Calculated properties

SiCl$_{4}$ on the Si-terminated (112) surface of tetragonal MoSi$_{2}$ bearing 2.4 (CH$_{3}$)$_{3}$CN species per nm², surface cell area 1.65 nm² / rev-vdW-DF2 / net atoms-in-molecules (AIM) charge of the adsorbate -0.03 e / adsorption-induced work function change 0.10 eV / wavenumber of the stiffest harmonic adsorbate mode 587 cm^-1
Ru(10$\bar{1}$1) substrate under thermal ALD of Ru (Ru(cymene)(chd) dose, then O$_{3}$, then H$_{2}$), doses: 10 Pa for 2 s then 100 Pa for 10 s then 100 Pa for 10 s, with 5 s purges, chd: 1,3-cyclohexadiene, cymene: p-cymene / a mean-field microkinetic model on rev-vdW-DF2 (worse than guessing on published processes) (remark: this model missed its lab check; the model has no sink for the precursor's carbon, so any that stays limits growth; no sign that the precursor is stable; saturation is unsure, as dense layers rebuild the surface; the precursor may go on decomposing, so the real window may end far lower; the film may be impure; the window has gaps) / high-temperature end of the ALD window for a scan from 50 to 400 °C 400 °C
C (carbon) (space group Fd$\bar{3}$m), carbon self-interstitial complexed with a substitutional tin dopant, charge +1, Cs symmetry, local vibrational mode: the 3rd highest of 4 found about its light atoms, mostly of atoms other than the defect's C / r2SCAN meta-GGA (remark: the defect has a further local mode, which wasn't calculated) / fractional contribution to the mode kinetic energy from one C neighbor 1.31 Å from the defect's C 0.28 / fraction of the mode's kinetic energy on a nearby C atom (larger contribution of 2 such atoms) 0.17 / modal KE fraction (nearby C, lower value of 2) 0.12 / fractional contribution to the mode kinetic energy from one C neighbor 1.37 Å from the defect's C 0.04
aqueous cleavage of the Si-Si bond of SiH(NH2)2-SiH3 (a cluster model of silicon-rich nitride) by F⁻, with 3 extra explicit water molecules and 1 M etchant, via an associative route / LC-ωPBE-D3(BJ)/SMD//B3LYP-D4 (remark: this method missed its lab check; the change with temperature is unreliable) / log10 of the Eyring rate constant per bond (s⁻¹) at 80 °C and 1 M etchant -0.1
a-SiO$_{2}$ between two TaN(001) contacts (4.0 extra O/nm²), added O atom (bonded to 4 Ta at 2.04 to 2.10 Å; 3.3 Å into the electrode from the electrode's outer plane) at interstitial O (3.3 Å into the electrode from the electrode's outer plane) in a stack / r2SCAN ΔSCF (remark: atoms' shifts narrowly missed their lab check; one small model of the interface; includes a wider rearrangement of the stack; the shift's zero is unsure by a few tenths of an eV; includes this model's interface dipole) / E$_{B}$(O 1s) − ⟨E$_{B}$⟩(O 1s in defect-free amorphous SiO$_{2}$, 3–5.5 Å from the metal) -1.31 eV
epitaxial Al$_{0.25}$Ga$_{0.75}$N on GaN(0001) with no misfit strain relaxation, Ga atom (bonded to 1 H at 1.83 Å and 4 N at 1.97 to 2.03 Å; bonded to the added H; 1.6 Å into the GaN from the interface at the N face (000-1) of GaN) at interstitial H (charge -1; 2.3 Å into the GaN from the interface at the N face (000-1) of GaN) in a stack / r2SCAN ΔSCF on HSE06 geometries (remark: atoms' shifts narrowly missed their lab check; one small model of the interface; the alloy is an ordered stand-in) / Ga 2p core-level shift (CLS) from the mean binding energy inside the GaN in the absence of the defect -0.73 eV
a-SiO$_{2}$ on a-InGaZnO$_{4}$, O atom (bonded to 1 H at 1.01 Å, 1 Zn at 2.09 Å and 2 In at 2.14 to 2.21 Å; bonded to the added H; 2.3 Å into the amorphous InGaZnO4 from the interface) at a Ga vacancy with added 2 H (charge -1; 2.4 Å into the amorphous InGaZnO4 from the interface) in a stack / HSE06 ΔSCF (remark: atoms' shifts narrowly missed their lab check; one small model of the interface; includes a wider rearrangement of the stack; atoms move off their sites) / O 1s core-level shift relative to the same atom in the defect-free structure 1.02 eV
intermediate in the aqueous cleavage of the Si-H bond of SiH(GeH3)(OH)-H (a cluster model of SiGe) by HF, 3 further explicit waters, etchant at 1 mol/L, associative path; at this point: adduct / ωB97M-V/SMD//B3LYP-D4 / WBI(Si–H_leaving) 0.90 / q$_{IAO}$(central Si) 0.95 e / IAO charge on the leaving H -0.19 e / Wiberg index of the Si–F bond just formed 0.35
Rh in place of one Ni atom in the top plane of the ferromagnetic Ni(100) surface / BEEF-vdW on rescaled rev-vdW-DF2 geometries (remark: the same calculation in rev-vdW-DF2 missed its lab check on pure metals) / formation energy of substitutional Rh on the Ni site, referenced to solid Rh and ferromagnetic solid Ni 0.03 eV / ΔE$_{seg}$ (this site minus the equivalent site at 5.2 Å depth) -0.08 eV
TaF adsorbed on the Si-terminated TaSi$_{2}$(10$\bar{1}$2) surface precovered with 15.7 Si atoms/nm², surface cell area 1.53 nm² / RPBE//rev-vdW-DF2 (remark: the same calculation in rev-vdW-DF2 missed its lab check on clean surfaces; the layer has a lower arrangement that the search missed; the layer is metastable) / E$_{form}$ (ref. Ta(s), HF(g), H$_{2}$(g)) -2.00 eV
initial complex formed between Hf(NH$_{2}$)$_{3}$F and NH$_{3}$ in the gas phase before protolytic cleavage to Hf(NH$_{2}$)$_{4}$ and HF, singlet state / ωB97M-V//ωB97X-D3(BJ) (remark: not checked against measurements) / ΔH_298 with respect to the isolated reactants -66.1 kJ mol⁻¹
ZrN (space group Fm-3m), in shear on (110) along [1-10], other stresses relaxed / DFT (PBEsol) / true shear stress τ at γ = 1.4% 3.17 GPa / true shear stress τ at γ = 3.5% 7.96 GPa / true shear stress τ at γ = 7% 15.7 GPa / true shear stress τ at γ = 10.5% 22.2 GPa
Ca-Zr co-doped wurtzite AlN with 8.33% Ca and 8.33% Zr on the cation sites, +3% biaxially strained (0001) film, disorder represented by a single Al$_{40}$Ca$_{4}$Zr$_{4}$N$_{48}$ SQS, concerted polarization flip through the flat-layered hexagonal structure / HSE06 on r2SCAN+rVV10 geometries / theoretical band-gap energy (at the transition state) 2.67 eV
4H-silicon carbide, gallium dopant on a silicon site complexed with a boron dopant on a silicon site, lowest-energy configuration for each charge state / r2SCAN meta-GGA (remark: the pair may not be bound; not checked against measurements) / (-1/-2) CTL above the VBM 0.81 eV / pressure coefficient of the (-1/-2) charge transition level with respect to the valence band edge 3 meV/GPa / linear pressure coefficient of E$_{CBM}$ − ε(-1/-2) -1 meV/GPa
non-crystalline In–Ga–Zn oxide with [In]:[Ga]:[Zn] = 1:3:2, O atom (bonded to 1 In, 2 Ga and 1 Zn; to 1 In, 1 Ga and 1 Zn without the defect; 3.60 Å from the defect) at an O vacancy holding two H (charge +2; as one H on metal and a hydroxyl; the missing O was bonded to 2 Ga and 2 Zn; nearest metals Zn at 1.5 Å, Ga at 1.9 Å, Zn at 2.2 Å, Ga at 2.3 Å and Ga at 3.3 Å) / r2SCAN meta-GGA (remark: not checked against measurements; a learned potential made the glass; without the cell's charged background, about 0.2 eV higher per unit of positive charge; with the core hole its sign may differ) / O 1s XPS binding energy shift (initial-state approximation) referenced to the mean of all O sites in the defect-free film 0.24 eV / O 1s binding energy shift without final-state effects, relative to the same atom in the absence of the defect 0.36 eV
hydroxylated ($\bar{1}$11) surface of monoclinic HfO$_{2}$ with 2.3 terminal OH/nm² and 2.3 bridging OH/nm², band of the scissor of CH2 bonded to two C (mixed with the antisymmetric deformation of CH3 bonded to C; one mode per cell) at the reacting site after the step O-H* + Si(nPr)Cl3 → O-Si(nPr)Cl2* + HCl, cell area 1.3 nm² / r2SCAN+rVV10 (remark: such values missed their lab check in r2SCAN+rVV10; the product may have lower forms) / ω$_{harm}$ 1480 cm^-1
antipolar orthorhombic (Pbca) HfO$_{2}$ doped with 6.25 cat.% La, charge-compensated by oxygen vacancies on 1.56% of the O sites, coherent with the (111) plane of the polar phase at -1% biaxial strain, in its own most stable orientation, one SQS supercell (Hf$_{30}$La$_{2}$O$_{63}$) / r2SCAN+rVV10 / average effective coordination number of La 6.5 / mean bond length around La 2.373 angstrom / average effective coordination number of Hf 6.7 / mean bond length around Hf 2.126 angstrom / average effective coordination number of O 3.4 / mean bond length around O 2.130 angstrom
a-InZnO (In:Zn = 1:3), O atom (bonded to 4 Zn; 3.11 Å from the defect) at interstitial H (charge +1; as a hydroxyl; nearest metals Zn at 2.2 Å, Zn at 2.5 Å, In at 2.7 Å, In at 2.8 Å and Zn at 2.8 Å) / HSE06 on r2SCAN geometries (remark: such values missed their lab check; a learned potential made the glass) / oxygen-17 quadrupolar coupling C_Q 2.08 MHz
NiSi (nickel monosilicide) (space group Pnma), randomly placed interstitial C atoms, 12.0 for every 100 lattice sites, starting position chosen with an ML potential / r2SCAN on PBEsol geometries (remark: the interstitials may not be on their most stable site; the lattice partly rebuilt itself on relaxing; a cell changed shape, which a film might not allow) / per-interstitial energy change if relaxed from the site found by a DFT search instead 0.03 eV
C diffusion into the Mo(100) surface, C coverage 1.3 atoms/nm², from the most stable surface site to the most stable subsurface site up to 2.15 Å deep / rev-vdW-DF2 (remark: this method missed its lab check) / overall barrier height excluding zero-point energy 3.82 eV / ZPE correction to the activation energy -0.02 eV / attempt frequency at 300 °C 7.8e+12 s⁻¹
reaction NH* → H* + N* on Al/Ni-terminated NiAl(110) precovered with 7.5 Al(CH3) per nm², surface cell area 0.94 nm² / harmonic transition-state theory on r2SCAN+rVV10//rev-vdW-DF2 (remark: the same calculation in rev-vdW-DF2 missed its lab check on clean surfaces' barriers; an adsorbed state may be short-lived; the barrier may be too high, as the path starts above the reactants' lowest state; the surface itself rearranges; the layer rearranges into a higher form than its reference, and a lower one may exist) / log10 k$_{f}$(200 °C) in s⁻¹ -17.4 / log10 k$_{f}$(300 °C) in s⁻¹ -12.0 / log10 k$_{f}$(400 °C) in s⁻¹ -8.2
a Si dangling bond (backed by three C) with As in place of the Si near the interface of SiO2 on the polar faces of 4H-SiC, 0.8 Å into the 4H-SiC from interface 1, the Si face, (0001), of 4H-SiC against SiO2 / r2SCAN meta-GGA (remark: one site in one model; the same calculation in HSE06 missed its lab check) / E$_{t}$ − E$_{v}$ (+1/0), 4H-SiC 0.03 eV
clean AlN(10$\bar{1}$0), F atom (bonded to B) of intact adsorbed BF3, adsorbed at an areal density of 1.08/nm² / r2SCAN ΔSCF on r2SCAN+rVV10 geometries (remark: its lab check passed, but had no case like this; at best metastable, as a reacted form is lower; a bond of the surface opens) / E$_{B}$(F 1s) (adsorbate-free surface E$_{vac}$ = 0, calibrated to one experimental line) 691.05 eV
non-crystalline In–Ga–Zn oxide with [In]:[Ga]:[Zn] = 3:2:1, Ga atom (neighbours O at 1.81, 1.85, 1.98 and 2.30 Å; H at 1.66 Å; nearest metal In at 3.26 Å; 1.66 Å from the defect) at an O vacancy holding one H (charge -1; as H on metal; the missing O was bonded to 2 In, 1 Ga and 1 Zn; nearest metals Zn at 1.8 Å, Ga at 2.0 Å, In at 2.2 Å, In at 2.6 Å and In at 3.3 Å) / r2SCAN meta-GGA (remark: not checked against measurements; a learned potential made the glass; it may ionize in a larger cell; metals trap two of the electrons, and in HSE06 such forms are almost never as stable as charge +1; includes a lasting rearrangement of the glass; without the cell's charged background, about 0.2 eV higher per unit of positive charge; with the core hole its sign may differ) / Ga 1s XPS binding energy shift (initial-state approximation) referenced to the mean of all Ga sites in the defect-free film 0.40 eV / Ga 1s binding energy shift without final-state effects, relative to the same atom in the absence of the defect 0.39 eV
Zr(C$_{2}$H$_{5}$)Br$_{3}$/D0_23-ZrAl$_{3}$(110) (Al-terminated) / RPBE//rev-vdW-DF2 (remark: the same calculation in rev-vdW-DF2 missed its lab check) / formation energy referenced to solid Zr and gas-phase HBr, CH$_{4}$ and H$_{2}$ -3.50 eV
interstitial O$_{2}$ molecule in amorphous In-Ga-Zn oxide (In:Ga:Zn = 2:1:3), at a site beside a void where it rests at charge 0 as a triplet O$_{2}$ molecule, with O–Zn bonds of 2.28 Å and 2.19 Å / HISS (remark: a learned potential made the glass; not checked against measurements, and a related check on crystals missed; one site in one model) / (-1/-2) CTL below the CBM 0.94 eV
zircon-type ZrSiO$_{4}$, hydrogen in an interstitial position complexed with an aluminum dopant on a silicon site, charge 0, C1 symmetry, atom: the defect's H, with 1 O and 1 Zr as neighbours / r2SCAN meta-GGA / largest eigenvalue of the on-site force-constant matrix (all other atoms held fixed) 39.9 eV/Å² / middle eigenvalue of the on-site force-constant matrix with all other atoms held fixed 4.68 eV/Å² / self-force constant along the softest principal axis with the rest of the lattice frozen 2.00 eV/Å² / ΔZPE (H − D, harmonic approximation) 91 meV
O diffusion along the coincidence interface of Ir(111) with TiN(001), lattices matched 16:11 by surface cells, in-plane rotation 4.3°, TiN lattice strained to fit by 3.6% and 0.3% / DFT (PBEsol) (remark: the same calculation in r2SCAN missed its lab check; an idealized interface) / energy penalty for substitutional occupancy by O relative to its most stable state there 0.00 eV / ΔE(O_i) relative to the most stable O state there 0.09 eV
adsorbate-free (100) surface of Si$_{0.5}$Ge$_{0.5}$ with p(2×2)-ordered tilted dimers, surface Si atom (bonded to Si and 2 Ge, and to Cl of the adsorbate; 0.6 Å below the adsorbate-free surface's top heavy atom) beside intact adsorbed Si2Cl6, adsorbed at an areal density of 0.82/nm² / r2SCAN on r2SCAN+rVV10 geometries (remark: one random arrangement of the alloy; at best metastable, as a reacted form is lower) / atoms-in-molecules (AIM) charge on Si in the ground state 0.41 e / Bader atomic charge q(Si) in the core-hole final state, hole charge counted -0.32 e
aqueous conversion of [WF2(OH)2(H2O)2] (distorted octahedral, triplet) to [WOF2(H2O)3] (octahedral, singlet), liquid water as the balancing species / ωB97M-V/SMD//B3LYP-D4 with no outer waters (remark: not checked against measurements) / ΔG°(25 °C) 49.3 kJ mol⁻¹
non-crystalline In–Ga–Zn oxide with [In]:[Ga]:[Zn] = 4:2:3, O atom (neighbours Ga at 1.90 Å (which has 4 O), Zn at 2.06 Å (4 O), In at 2.10 Å (4 O), In at 2.29 Å (5 O); 2.2 Å from the defect) at an O vacancy (charge +2; the missing O was bonded to 2 In, 1 Ga and 1 Zn; nearest metals In at 2.1 Å, Zn at 2.3 Å, Ga at 2.5 Å, In at 2.7 Å and In at 3.4 Å) / LAK with a full core hole on r2SCAN geometries (remark: such values missed their lab check; a learned potential made the glass) / O K-edge XAS onset shift vs. the same atom in the defect-free structure 0.18 eV / O K-edge XAS centroid shift vs. the same atom in the defect-free structure -0.03 eV
a-InZnO (In:Zn = 1:1), O atom (bonded to 3 In; 3.16 Å from the defect) at an O vacancy with one H 3.4 Å away (charge -1; as H on metal; the missing O was bonded to 3 In and 1 Zn; the metals nearest to the vacant site are Zn at 1.6 Å, In at 1.9 Å, In at 1.9 Å, In at 2.8 Å and In at 3.4 Å) / HSE06 on r2SCAN geometries (remark: such values missed their lab check; a learned potential made the glass; it may ionize in a larger cell; metals trap two of the electrons, and in HSE06 such forms are almost never as stable as charge +1) / oxygen-17 quadrupolar coupling C_Q 5.57 MHz